Computed values

According to r²SCAN, As3P in Cmcm has a phosphorus electric field gradient (Vzz) of -2.48 ×10²¹ V/m² and an asymmetry parameter of the electric field gradient at P of 0.61. According to r²SCAN+rVV10, the lead thorium fluoride PbThF6 in P2/c has a calculated direct gap Eg,dir with spin-orbit coupling included of 5.66 eV. At the r²SCAN level, intermetallic Mg2AuZn6 in C2/m shows a width of the hyperbolic frequency range of 0.00 eV and a ⟨ε2^inter⟩ (800–2500 nm) of 56. According to r²SCAN, SrRh3 in R-3m has a volume-normalised absorption cross-section of a small spherical particle in water over 400–700 nm of 16 μm²/μm³ and a volume-normalised absorption cross-section of a small spherical particle in water over 700–1350 nm of 3.5 μm²/μm³. At the r²SCAN level, Ta2O5 in C2/m shows an elastic constant C44 of 65.4 GPa, an elastic constant C55 of 61.9 GPa, an elastic constant C66 of 21.0 GPa, an elastic constant C15 of -5.2 GPa, an elastic constant C25 of -5.1 GPa and an elastic constant C35 of 17.0 GPa. At the r²SCAN level, Dy(IO3)3 in P21/c shows a m* of holes at 3° from the c-axis of 2.1 mₑ, a hole mass 3° off the bc-plane normal of 6.2 mₑ and a hole mass along the b-axis of 7.7 mₑ. At the r²SCAN+rVV10 level, La2IrS in R-3m shows an absorptive part of the interband relative permittivity at 0.5 eV of 6.8, an absorptive part of the interband relative permittivity at 0.75 eV of 8.7, an absorptive part of the interband relative permittivity at 1 eV of 8.2, an absorptive part of the interband relative permittivity at 1.25 eV of 3.1, an absorptive part of the interband relative permittivity at 1.5 eV of 4.9 and an absorptive part of the interband relative permittivity at 2 eV of 8.5. At the r²SCAN level, intermetallic Ta5Mo4 in I4/mmm shows a bulk modulus B of 233 GPa. At the r²SCAN level, Ti4Mo2Si3C3 in C2/c shows an occupation n_2p per C atom of 3.2 and a centre of gravity of the occupied C 2p states with respect to the Fermi energy of -4.40 eV. At the r²SCAN level, intermetallic Ta5Nb in Cmmm shows an optical reflectivity R at 450 nm of 44 %, an optical reflectivity R at 550 nm of 37 %, an optical reflectivity R at 633 nm of 53 % and an optical reflectivity R at 650 nm of 59 %. According to r²SCAN+SOC, B2Ca2O5 in P-1 has an electronic band gap at the r2SCAN+SOC level of 5.36 eV. According to r²SCAN, KAg2SbS4 in I-42m has a bandgap (r2SCAN, SOC not included) of 0.62 eV.